Crystal  Symmetry  System  Method  Result
(110) Co5NbTi4 surface  P4/mmm  film thickness 8.2 Å  PBEsol  DOS near EF (about ±0.2 eV) 0.791 states/eV per atom; spin polarisation of the electronic states near the Fermi level 2.78 %
Hf2TiCrN4  I-4m2  (100) surface, 6.6 Å film  r2SCAN  DOS near EF (about ±0.2 eV) 0.225 states/eV per atom; maximum local spin moment 3.142 μB
(11-20) C2Zr3 surface  R-3m  film thickness 5.0 Å  PBEsol  DOS near EF (about ±0.2 eV) 0.778 states/eV per atom
Ni3C  P6322  (11-20) surface, 11.3 Å film  r2SCAN+rVV10  DOS near EF (about ±0.2 eV) 0.662 states/eV per atom
Ca2AgCu2  C2/c  -  HSEsol  DOS near EF (about ±0.2 eV) 0.344 states/eV per atom
(110) MnTiVW surface  F-43m  film thickness 10.6 Å  HSE06  DOS near EF (about ±0.2 eV) 0.933 states/eV per atom
(001) CoCrP2 surface  P2_1/m  film thickness 17.3 Å  N12  DOS near EF (about ±0.2 eV) 0.799 states/eV per atom
(100) GeLa4Sb surface  P2_1/m  film thickness 12.2 Å  HSE06  DOS near EF (about ±0.2 eV) 0.601 states/eV per atom